freestanding polar orthorhombic (Pmn2_1) HfO2 (101) slab with 6 cation layers, indexed on a 3.4 × 5.1 × 3.8 Å cell, with 1 × (OH⁻ added on the positive face and H⁺ added on the negative face) per 26 Å² cell, faces named by its polarization as cut by r2SCAN+rVV10 (remark: not checked against measurements; the film left that phase as it relaxed, and what it became depends on the search) -> effective coordination number in cation layer 1 (counted from the polarization's positive face) 5.5, effective coordination number in cation layer 2 (counted from the polarization's positive face) 6.8, effective coordination number in cation layer 3 (counted from the polarization's positive face) 6.8, effective coordination number in cation layer 4 (counted from the polarization's positive face) 6.7, effective coordination number in cation layer 5 (counted from the polarization's positive face) 6.7, effective coordination number in cation layer 6 (counted from the polarization's positive face) 5.8
free-standing Hf0.5Zr0.5O2 slab (parent phase: monoclinic P21/c, orientation: (111), cation layers: 2), alternating Hf and Zr planes, 4 H2O adsorbed per 49 Å² cell on each surface by r2SCAN+rVV10 (remark: not checked against measurements; sensitive to the arrangement of H) -> effective coordination number in cation layer 1 (counted from the face with the higher vacuum level) 6.6, effective coordination number in cation layer 2 (counted from the face with the higher vacuum level) 6.6
freestanding (111)-oriented ZrO2 thin film 5 cation layers thick, cut from the ferroelectric orthorhombic Pca2_1 phase, polar axis ∥ c, 2 O removed and 2 NH put in instead at each surface of a 46 Å² cell by r2SCAN+rVV10 (remark: not checked against measurements) -> effective coordination number in cation layer 1 (counted from the polarization's positive face) 5.6, effective coordination number in cation layer 2 (counted from the polarization's positive face) 6.6, effective coordination number in cation layer 3 (counted from the polarization's positive face) 6.6, effective coordination number in cation layer 4 (counted from the polarization's positive face) 6.6, effective coordination number in cation layer 5 (counted from the polarization's positive face) 5.9